The reaction OH(surface) + 1/2 Cl2(g) → Cl(surface) + 1/2 O2(g) + 1/2 H2(g) on OH-covered m-HfO2(001) with 7.6 nm⁻² bridge-bonded OH, after one-for-one Cl-for-OH exchange of 5.7 OH nm⁻² (surface unit cell of 1.05 nm²) was studied in rev-vdW-DF2//r2SCAN+rVV10 (remark: not checked against measurements), where its cumulative average reaction energy up to this coverage, starting from zero equals 1.64 eV.
Within HSE06//r2SCAN+rVV10, the reaction N(surface) + 3/2 Br2(g) → 3 Br(surface) + 1/2 N2(g) on initially bare AlN(10-10), after replacing 2.2 N per nm² by 3 Br each (0.93 nm² cell) (remark: not checked against measurements) is found to have a cumulative average reaction energy up to this coverage, starting from zero of -4.88 eV.
Within RPBE//r2SCAN+rVV10, the reaction HCl(g) → Cl(surface) + 1/2 H2(g) on initially clean InP(110) after adsorption of 12.2 Cl atoms per nm² (surface unit cell of 1.47 nm²) (remark: r2SCAN+rVV10 missed its lab check on metals; a rebuilt layer, which a real surface needn't reach) is found to have a cumulative average reaction energy up to this coverage, starting from zero of -0.33 eV.
Within HSE06//r2SCAN+rVV10, the reaction Cl(surface) + 1/2 F2(g) → F(surface) + 1/2 Cl2(g) on Si(111), with one Cl on each top Si atom, after replacing 5.2 Cl per nm² by F (1.15 nm² cell) (remark: r2SCAN+rVV10 missed its lab check on metals) is found to have a cumulative average reaction energy up to this coverage, starting from zero of -2.15 eV.
The reaction 1/2 F2(g) → F(surface) on F/Mo(110) with 21.5 F atoms nm⁻² adsorbed on the originally clean surface (surface unit cell of 0.84 nm²) was studied in r2SCAN+rVV10 (remark: this method missed its lab check; a rebuilt layer, which a real surface needn't reach), where its cumulative average reaction energy up to this coverage, starting from zero equals -3.85 eV and its coverage-averaged reaction energy, 14.3 nm⁻² → this coverage equals -2.99 eV.
Within rev-vdW-DF2//r2SCAN+rVV10, the reaction H(surface) + HF(g) → F(surface) + H2(g) on 4H-SiC(0001), with one H on each top Si atom, after replacing 6.1 H per nm² by F (surface unit cell of 0.98 nm²) (remark: r2SCAN+rVV10 missed its lab check on metals; on the hexagonally stacked one of this polytype's two terraces) is found to have a cumulative average reaction energy up to this coverage, starting from zero of -1.26 eV and a coverage-averaged reaction energy, 3.1 nm⁻² → this coverage of -1.24 eV.
Within rev-vdW-DF2//r2SCAN+rVV10, the reaction O(g) → O(surface) on O/Al(111) with 3.6 O atoms nm⁻² adsorbed on the originally clean surface (surface unit cell of 0.83 nm²) (remark: r2SCAN+rVV10 missed its lab check) is found to have a cumulative average reaction energy up to this coverage, starting from zero of -7.67 eV.
Within rev-vdW-DF2//r2SCAN+rVV10, the reaction H2O(g) → O(surface) + H2(g) on Si0.5Ge0.5(100)-(2×1), with one Cl on each dimer atom, after adsorbing 3.3 O per nm² (1.23 nm² cell) (remark: r2SCAN+rVV10 missed its lab check on metals; a rebuilt layer, which a real surface needn't reach; one random arrangement of the alloy) is found to have a cumulative average reaction energy up to this coverage, starting from zero of -1.20 eV.
The reaction O(surface) + F2(g) → 2 F(surface) + 1/2 O2(g) on initially clean α-Al2O3(0001) slab in which 10.2 oxygen atoms per nm² have each been exchanged for 2 F (surface unit cell of 1.37 nm²) was studied in RPBE//r2SCAN+rVV10 (remark: not checked against measurements; a rebuilt layer, which a real surface needn't reach), where its cumulative average reaction energy up to this coverage, starting from zero equals -4.77 eV.
Within RPBE//r2SCAN+rVV10, the reaction NH3(g) → N(surface) + 3/2 H2(g) on N/Cu(111) with 9.1 N atoms nm⁻² adsorbed on the originally clean surface (surface unit cell of 0.66 nm²) (remark: r2SCAN+rVV10 missed its lab check; a rebuilt layer, which a real surface needn't reach) is found to have a cumulative average reaction energy up to this coverage, starting from zero of 2.14 eV.
Within RPBE//r2SCAN+rVV10, the reaction HF(g) → HF(surface, split or whole) on HF-dosed m-ZrO2(-111), initially clean, at an uptake of 0.8 HF nm⁻² (surface unit cell of 1.33 nm²) (remark: not checked against measurements) is found to have a cumulative average reaction energy up to this coverage, starting from zero of -1.34 eV.
Within RPBE//r2SCAN+rVV10, the reaction HCl(g) → Cl(surface) + 1/2 H2(g) on Cl/Ag(100) with 0.8 Cl atoms nm⁻² adsorbed on the originally clean surface (surface unit cell of 1.33 nm²) (remark: r2SCAN+rVV10 missed its lab check) is found to have a cumulative average reaction energy up to this coverage, starting from zero of -0.46 eV.
Within HSE06//r2SCAN+rVV10, the reaction OH(surface) + HCl(g) → Cl(surface) + H2O(g) on β-Si3N4(0001) (6.0 OH/nm², 6.0 NH/nm²) after Cl substitution of 4.0 OH/nm² (surface unit cell of 1.50 nm²) (remark: not checked against measurements; the starting surface has a lower form) is found to have a cumulative average reaction energy up to this coverage, starting from zero of 0.27 eV and a coverage-averaged reaction energy, 2.0 nm⁻² → this coverage of 0.27 eV.
The reaction O(surface) + Cl2(g) → 2 Cl(surface) + 1/2 O2(g) on initially bare wurtzite-structure ZnO(10-10) in which each of 4.5 O per nm² has been replaced by 2 Cl (surface unit cell of 1.34 nm²) was studied in r2SCAN+rVV10 (remark: not checked against measurements; a rebuilt layer, which a real surface needn't reach), where its cumulative average reaction energy up to this coverage, starting from zero equals -1.81 eV.
Within r2SCAN+rVV10, the reaction 1/2 F2(g) → F(surface) on F/Ru(0001) with 5.3 F atoms nm⁻² adsorbed on the originally clean surface (surface unit cell of 0.76 nm²) (remark: this method missed its lab check) is found to have a cumulative average reaction energy up to this coverage, starting from zero of -3.33 eV and a coverage-averaged reaction energy, 4.0 nm⁻² → this coverage of -3.26 eV.
Within HSE06//r2SCAN+rVV10, the reaction 1/2 H2(g) → H(surface) on rearranged, otherwise bare β-Ga2O3(010) slab with H adatoms at an areal density of 7.3 nm⁻² (surface unit cell of 1.37 nm²) (remark: not checked against measurements; a rebuilt layer, which a real surface needn't reach) is found to have a cumulative average reaction energy up to this coverage, starting from zero of -0.58 eV and a coverage-averaged reaction energy, 2.9 nm⁻² → this coverage of -0.54 eV.
Within rev-vdW-DF2//r2SCAN+rVV10, the reaction HCl(g) → Cl(surface) + 1/2 H2(g) on initially clean TiN(100) after adsorption of 11.2 Cl atoms per nm² (surface unit cell of 0.71 nm²) (remark: not checked against measurements; a rebuilt layer, which a real surface needn't reach) is found to have a cumulative average reaction energy up to this coverage, starting from zero of -0.93 eV.
Within rev-vdW-DF2//r2SCAN+rVV10, the reaction I(g) → I(surface) on I/Ir(111) with 5.2 I atoms nm⁻² adsorbed on the originally clean surface (surface unit cell of 0.76 nm²) (remark: r2SCAN+rVV10 missed its lab check) is found to have a cumulative average reaction energy up to this coverage, starting from zero of -2.95 eV.
The reaction H2O(g) → O(surface) + H2(g) on O/Pt(111) with 15.0 O atoms nm⁻² adsorbed on the originally clean surface (surface unit cell of 0.80 nm²) was studied in r2SCAN+rVV10 (remark: this method missed its lab check; a rebuilt layer, which a real surface needn't reach; r2SCAN+rVV10's magnetism here may be an artefact), where its cumulative average reaction energy up to this coverage, starting from zero equals 1.58 eV.
The reaction S(surface) + O2(g) → 2 O(surface) + 1/2 S2(g) on single-layer MoS2 after substitution of 2 O for each of 5.7 S atoms per nm² (surface unit cell of 1.40 nm²) was studied in rev-vdW-DF2//r2SCAN+rVV10 (remark: not checked against measurements; a rebuilt layer, which a real surface needn't reach), where its cumulative average reaction energy up to this coverage, starting from zero equals -1.60 eV.
Within rev-vdW-DF2//r2SCAN+rVV10, the reaction I(g) → I(surface) on iodine-modified NiSi(010) (initially bare, 0.9 adsorbed I/nm², Pnma indexing with b as the smallest lattice constant) (surface unit cell of 1.13 nm²) (remark: not checked against measurements; the starting surface has a lower form) is found to have a cumulative average reaction energy up to this coverage, starting from zero of -2.73 eV.